Computed values

According to DFT-PBE, K2NiF4-type Ba2O4Sn (-3.6% biaxial strain in (001), no Poisson relaxation) has a mean distance to the closest neighbouring atom of 2.218 Å, a shortest Sn nearest-neighbour distance of 2.029 Å and a maximum first-shell Sn–neighbour separation r_max of 2.098 Å.
At the DFT-PBEsol level, AlGaIn2O6 (Cm) (shear strain of +1.12% between the [100] and [010] directions) shows a mean distance to the closest neighbouring atom of 1.873 Å, a shortest O nearest-neighbour distance of 1.766 Å and a maximum first-shell O–neighbour separation r_max of 1.870 Å.
At the DFT-r2SCAN level, Hg6S5Se (P3m1) (at the lattice parameters of Cd6S5Se) shows a mean distance to the closest neighbouring atom of 2.553 Å and a mean distance between the mercury site and the 4 closest atoms of 2.565 Å.
According to DFT-PBEsol, a 2D form of S3Sb2 (ε_biax = +0.75% in plane) has a mean distance to the closest neighbouring atom of 2.509 Å, a thickness d from the bottommost to the topmost atom of 4.886 Å, a shortest Sb nearest-neighbour distance of 2.434 Å and a maximum first-shell Sb–neighbour separation r_max of 2.897 Å.
At the DFT-r2SCAN level, N2NbTa (Cm) (-3% biaxial strain in (010), no Poisson relaxation) shows a mean distance to the closest neighbouring atom of 2.022 Å, a shortest Nb nearest-neighbour distance of 2.005 Å and a maximum first-shell Nb–neighbour separation r_max of 2.143 Å.
At the DFT (LDA) level, MgZn3O4 (P3m1) (+1.6% uniaxial strain along [1-100], other dimensions held) shows a mean distance to the closest neighbouring atom of 1.961 Å, a shortest O nearest-neighbour distance of 1.952 Å and a maximum first-shell O–neighbour separation r_max of 1.974 Å.
At the DFT-r2SCAN level, In4NP2Sb (P-4m2) (+4.5% shear strain between [001] and [100]) shows a mean distance to the closest neighbouring atom of 2.471 Å, a shortest In nearest-neighbour distance of 2.292 Å and a maximum first-shell In–neighbour separation r_max of 2.784 Å.
According to DFT-PBEsol, Y2GaAlO6 (R3) (on the lattice of Sc2GaAlO6) has a mean distance to the closest neighbouring atom of 1.921 Å and a mean distance between the yttrium site and the 6 closest atoms of 2.201 Å.